{"compound": "rhombohedral SrPtAl2 (11-20) surface", "space_group": "R-3m", "system": "film 8.6 angstroms in thickness", "method": "hybrid DFT (HSE06)", "vacuum work function [eV]": 3.65}
{"compound": "tetragonal Ni3CuAl2 (110) surface", "space_group": "P4/mmm", "system": "film 8.2 angstroms in thickness", "method": "vdW-DF-cx", "vacuum work function [eV]": 4.87}
{"compound": "PdAuAgIn", "space_group": "I-4m2", "system": "(100) surface, 6.2 Å film", "method": "optPBE-vdW", "vacuum work function [eV]": 4.62}
{"compound": "tetragonal Co3PdNi2 (110) surface", "space_group": "P4/mmm", "system": "film 7.1 angstroms in thickness", "method": "hybrid DFT (HSE06)", "remark": "doubtful: the cells may be in different spin or electronic states, so their differences needn't come from the stated change", "vacuum work function [eV]": 4.31}
{"compound": "B19′ NiTi (001) surface", "system": "film 13.9 angstroms in thickness", "method": "rMS-RPBEl", "vacuum work function [eV]": 3.79}
{"compound": "RhPd2Cu5", "space_group": "I4/mmm", "system": "(100) surface, 9.5 Å film", "method": "DFT (r2SCAN)", "vacuum work function [eV]": 4.91}
{"compound": "tetragonal Ba2SrMg (110) surface", "space_group": "P4/mmm", "system": "film 12.2 angstroms in thickness", "method": "DFT (r2SCAN)", "vacuum work function [eV]": 2.51}
{"compound": "PdZrSb2", "system": "slab model of the (100) surface, thickness ≈ 8 Å, indices referred to the ordered cell, Bi substituted for the outermost Sb", "method": "mBEEF", "vacuum work function [eV]": 4.26}
{"compound": "monoclinic VIr8Ni2 (100) surface", "space_group": "C2/m", "system": "film 13.0 angstroms in thickness", "method": "hybrid DFT (HSE06)", "vacuum work function [eV]": 4.84}
{"compound": "orthorhombic WTiSi2 (100) surface", "space_group": "Pmn21", "system": "film 7.9 angstroms in thickness", "method": "DFT (LDA)", "vacuum work function [eV]": 4.38}
{"compound": "tetragonal Pt5Al (110) surface", "space_group": "P4/mmm", "system": "film 5.9 angstroms in thickness", "method": "DFT (LDA)", "vacuum work function [eV]": 5.68}
{"compound": "hexagonal Ca3ZnAl3Ge2 (10-10) surface", "space_group": "P-62m", "system": "film 6.0 angstroms in thickness", "method": "hybrid DFT (HSE06)", "vacuum work function [eV]": 3.39}
{"compound": "orthorhombic YWN2 (001) surface", "space_group": "Pnma", "system": "film 10.4 angstroms in thickness", "method": "DFT (r2SCAN)", "vacuum work function [eV]": 4.26}
{"compound": "tetragonal Ir3RhAl4 (100) surface", "space_group": "I4/mmm", "system": "film 10.6 angstroms in thickness", "method": "hybrid DFT (HSE06)", "vacuum work function [eV]": 5.14}
{"compound": "monoclinic Ag4Cu (001) surface", "space_group": "C2/m", "system": "film 11.4 angstroms in thickness", "method": "DFT (PBEsol)", "remark": "doubtful: the k-mesh, or the interpolation on it, may be too coarse", "vacuum work function [eV]": 4.32}
{"compound": "HfRuFeGa", "space_group": "F-43m", "system": "(110) surface, 4.3 Å film", "method": "hybrid DFT (HSE06)", "vacuum work function [eV]": 3.76}